DFT results

r2SCAN run on GaBe2CuSe4 [I-42m] finished: max. polar LO freq. = 537 cm-1
r2SCAN+rVV10 run on ScMgRbCl6 [P-31c], 300 K finished: frequency below which phonons contribute 50% of κ_L = 32 cm-1, frequency below which phonons contribute 90% of κ_L = 141 cm-1
r2SCAN and r2SCAN+rVV10 run on BeHgTe2 [P-4m2] finished: optical dielectric constant = 9.57, lattice contribution to the permittivity ε_latt = 5.61, n = 3.09, double refraction = 0.061, below-gap reflectance = 0.262, high-frequency polarizability α_∞ = 19.8 Å³ per formula unit
r2SCAN run on Bi3(TeO6)(BO3) [P63] finished: minimum boron–oxygen bond distance d_min = 1.37 Å, minimum tellurium–oxygen bond distance d_min = 1.93 Å, minimum bismuth–oxygen bond distance d_min = 2.23 Å
r2SCAN run on GaInZn3O6 [R3m] finished: maximum longitudinal piezoelectric stress coefficient = 0.37 C/m², largest longitudinal piezoelectric charge coefficient = 2.1 pC/N, largest shear component of the piezoelectric strain tensor = 3.3 pC/N, magnitude of the hydrostatic piezoelectric coefficient d_h = 0.5 pC/N, largest longitudinal piezoelectric voltage constant = 21.0 mV m/N, maximum thickness-mode electromechanical coupling coefficient k_t² = 0.5 %
r2SCAN + spin-orbit coupling run on C8H5N4NaO4 [P-1], holes (remark: The holes are so heavy that they may hop rather than move in bands, which the calculation assumes) finished: maximum power factor divided by relaxation time at 300 K = 3.7 ×10¹⁰ W/(m K² s), maximum power factor divided by relaxation time at 600 K = 4.0 ×10¹⁰ W/(m K² s), maximum power factor divided by relaxation time at 900 K = 3.5 ×10¹⁰ W/(m K² s)
r2SCAN+rVV10 run on SrAl2Cl8 (strontium tetrachloroaluminate) [P2/c] finished: specific heat c_v at 298 K = 0.579 kJ/(kg K)
r2SCAN+U run on ilmenite-type MnNiO3 [R-3] finished: mass-specific heat capacity at 300 K = 0.562 kJ/(kg K)